We ran MACE-MPA-0 (machine-learned potential) on Li4CTe6O in P-62m (remark: without LO-TO splitting) and found that its highest optical phonon frequency at Γ is 452 1/cm. When Ge3Si in P-4m2 (uniaxial strain ε = -1% along [001]) is calculated with DFT-PBEsol, the lowest ω_opt(Γ) (< 0 if imaginary) is 79.73 1/cm. When La2YLuO6 in P3m1 (ε = +1.5% along [11-20], all other strain components zero) is calculated with DFT-PBE (remark: doubtful), the harmonic average of the effective mass of holes over crystal directions is 4.342 m₀. We ran PET-MAD-S 1.6 (machine-learned potential) on BaSnF6 in P2/m and found that its mean atomic volume is 16.2 Å³ per atom. We ran PBE+U on CuCrF4 in I4_1md and found that its net spin moment is 0.50 μ_B/atom. We ran PBE+D3(BJ) on HfSSe in P-3m1 (at p = 4 GPa) and found that its theoretical band-gap energy is 0.00 eV. We ran DFT-PBEsol on Ge3SiO8 in C2/m (uniaxial strain ε = -1.6% along [001]) and found that its mean atomic volume is 9.0 Å³ per atom. When Cu3TaTe3Se in R3m (+2.4% biaxial strain in the (10-10) plane) is calculated with DFT-PBEsol, the theoretical lowest direct band-gap energy E_dir is 1.562 eV.